First-principles data

- first transition state in the aqueous cleavage of the Si-Si bond of Si(OH)F-Si on an edge of a ten-atom cage cut from silicon and capped with H, as on a (100) face (a cluster model of silicon) by HF2⁻, 3 further explicit waters, etchant at 1 mol/L, associative path; at this point: Si-F forms: ωB97M-V/SMD//B3LYP-D4 WBI(Si–Si_leaving) 0.91, charge of the central Si in Knizia's intrinsic atomic orbital scheme 1.18 e, IAO charge on the leaving Si -0.01 e, Wiberg bond index of the forming Si–F bond 0.14
- intermediate in the aqueous cleavage of the Si-Si bond of Si(SiH3)3-SiH3 (a cluster model of silicon) by water, 3 further explicit waters, in pure water, direct path with no adduct; at this point: with the bond broken and a new group on the center: ωB97M-V/SMD//B3LYP-D4 WBI(Si–Si_leaving) 0.03, charge of the central Si in Knizia's intrinsic atomic orbital scheme 0.47 e, IAO charge on the leaving Si -0.20 e, Wiberg bond index of the newly formed Si–O bond 0.72
- first transition state in the aqueous cleavage of the Si-Si bond of SiH(OH)-Si on an edge of a ten-atom cage cut from silicon and capped with H, as on a (100) face (a cluster model of silicon) by water, 3 further explicit waters, in pure water, direct path with no adduct; at this point: Si-O forms, Si-Si breaks and 2 H transfers: ωB97M-V/SMD//B3LYP-D4 WBI(Si–Si_leaving) 0.19, charge of the central Si in Knizia's intrinsic atomic orbital scheme 1.18 e, IAO charge on the leaving Si -0.39 e, Wiberg bond index of the forming Si–O bond 0.66
- the second transition state in the aqueous cleavage of the Si-Si bond of SiH(OH)-Si on an edge of a ten-atom cage cut from silicon and capped with H, as on a (100) face (a cluster model of silicon) by HF2⁻, 3 further explicit waters, etchant at 1 mol/L, associative path; at this point: Si-Si breaks: ωB97M-V/SMD//B3LYP-D4 (remark: the vibrations don't confirm a saddle) WBI(Si–Si_leaving) 0.06, charge of the central Si in Knizia's intrinsic atomic orbital scheme 1.29 e, IAO charge on the leaving Si -0.41 e
- second transition state in the aqueous cleavage of the Si-Si bond of Si(SiH3)2(OH)-SiH3 (a cluster model of silicon) by HF2⁻, no further explicit waters, etchant at 1 mol/L, associative path; at this point: Si-Si breaks and 2 H transfers: ωB97M-V/SMD//B3LYP-D4 WBI(Si–Si_leaving) 0.07, charge of the central Si in Knizia's intrinsic atomic orbital scheme 1.11 e, IAO charge on the leaving Si -0.25 e
- first transition state in the aqueous cleavage of the Si-Si bond of SiH2(OH)-Si(GeH3)3 (a cluster model of SiGe) by HF, 3 further explicit waters, etchant at 1 mol/L, associative path; at this point: Si-F forms and 2 H transfers: ωB97M-V/SMD//B3LYP-D4 WBI(Si–Si_leaving) 0.91, charge of the central Si in Knizia's intrinsic atomic orbital scheme 0.93 e, IAO charge on the leaving Si -0.10 e, Wiberg bond index of the forming Si–F bond 0.31
- the second intermediate in the aqueous oxidation of the Si-Si bond of SiH2(OH)-Si(SiH3)3 (a cluster model of silicon) by H2O2, 3 further explicit waters, etchant at 1 mol/L, multistep oxidation; at this point: adduct: ωB97M-V/SMD//B3LYP-D4 WBI(Si–Si_leaving) 0.94, charge of the central Si in Knizia's intrinsic atomic orbital scheme 0.84 e, IAO charge on the leaving Si -0.21 e
- first transition state in the aqueous oxidation of the Si-Si bond of Si(OH)F2-SiH3 (a cluster model of silicon) by peracetic acid, 3 further explicit waters, etchant at 1 mol/L, multistep oxidation; at this point: Si-O forms and H transfer: ωB97M-V/SMD//B3LYP-D4 WBI(Si–Si_leaving) 0.91, charge of the central Si in Knizia's intrinsic atomic orbital scheme 1.60 e, IAO charge on the leaving Si 0.32 e, Wiberg bond index of the forming Si–O bond 0.21
- second transition state in the aqueous cleavage of the Si-Si bond of Si(OH)3-SiH2OH (a cluster model of silicon) by F⁻, 3 further explicit waters, etchant at 1 mol/L, associative path; at this point: Si-Si breaks: ωB97M-V/SMD//B3LYP-D4 WBI(Si–Si_leaving) 0.28, charge of the central Si in Knizia's intrinsic atomic orbital scheme 1.88 e, IAO charge on the leaving Si 0.22 e
- second transition state in the aqueous cleavage of the Si-Si bond of Si(SiH3)(NH2)(OH)-SiH3 (a cluster model of silicon with nitrogen) by water, 3 further explicit waters, in pure water, associative path; at this point: Si-Si breaks and H transfer: ωB97M-V/SMD//B3LYP-D4 WBI(Si–Si_leaving) 0.16, charge of the central Si in Knizia's intrinsic atomic orbital scheme 1.41 e, IAO charge on the leaving Si -0.26 e
- intermediate in the aqueous oxidation of the Si-Si bond of SiH2(OH)-SiH2CH3 (a cluster model of carbon-doped silicon) by H2O2, 3 further explicit waters, etchant at 1 mol/L, multistep oxidation; at this point: adduct: ωB97M-V/SMD//B3LYP-D4 WBI(Si–Si_leaving) 0.89, charge of the central Si in Knizia's intrinsic atomic orbital scheme 0.91 e, IAO charge on the leaving Si 0.54 e
- intermediate in the aqueous oxidation of the Si-Si bond of SiH2-Si on an edge of a ten-atom cage cut from silicon and capped with H, as on a (100) face (a cluster model of silicon) by HO2⁻, 3 further explicit waters, etchant at 1 mol/L, multistep oxidation; at this point: adduct: ωB97M-V/SMD//B3LYP-D4 WBI(Si–Si_leaving) 0.91, charge of the central Si in Knizia's intrinsic atomic orbital scheme 0.57 e, IAO charge on the leaving Si -0.01 e, Wiberg bond index of the newly formed Si–O bond 0.41
- second intermediate in the aqueous oxidation of the Si-Si bond of Si(SiH3)(OH)2-SiH3 (a cluster model of silicon) by H2O2, 3 further explicit waters, etchant at 1 mol/L, multistep oxidation; at this point: adduct: ωB97M-V/SMD//B3LYP-D4 WBI(Si–Si_leaving) 0.91, charge of the central Si in Knizia's intrinsic atomic orbital scheme 1.04 e, IAO charge on the leaving Si 0.34 e
- second intermediate in the aqueous oxidation of the Si-Si bond of SiH2(OH)-Si(SiH3)2GeH3 (a cluster model of SiGe) by H2O2, 3 further explicit waters, etchant at 1 mol/L, multistep oxidation; at this point: adduct: ωB97M-V/SMD//B3LYP-D4 WBI(Si–Si_leaving) 0.94, charge of the central Si in Knizia's intrinsic atomic orbital scheme 0.85 e, IAO charge on the leaving Si -0.18 e
- first transition state in the aqueous cleavage of the Si-Si bond of Si(OH)-Si across the dimer of a nine-atom cage cut from Si(100) and capped with H (a cluster model of silicon) by HF, 3 further explicit waters, etchant at 1 mol/L, associative path; at this point: Si-F forms and 2 H transfers: ωB97M-V/SMD//B3LYP-D4 WBI(Si–Si_leaving) 0.90, charge of the central Si in Knizia's intrinsic atomic orbital scheme 0.73 e, IAO charge on the leaving Si -0.01 e, Wiberg bond index of the forming Si–F bond 0.26
- first transition state in the aqueous oxidation of the Si-Si bond of SiH(OH)2-SiH3 (a cluster model of silicon) by H2O2, 3 further explicit waters, etchant at 1 mol/L, multistep oxidation; at this point: Si-O forms and 3 H transfers: ωB97M-V/SMD//B3LYP-D4 WBI(Si–Si_leaving) 0.85, charge of the central Si in Knizia's intrinsic atomic orbital scheme 1.25 e, IAO charge on the leaving Si 0.25 e, Wiberg bond index of the forming Si–O bond 0.44